regular Si-Si bond with added F near the interface of SiO2 on Si(001), 0.2 Å deep in a-SiO2, measured from interface 2
functional: HSE
remark: one site in one model; a metastable level; the passivant doesn't stay bonded at the defect; this method missed its lab check
transition level above valence band of Si (+1/0): 0.79 eV
transition level above valence band of Si (0/-1): 0.47 eV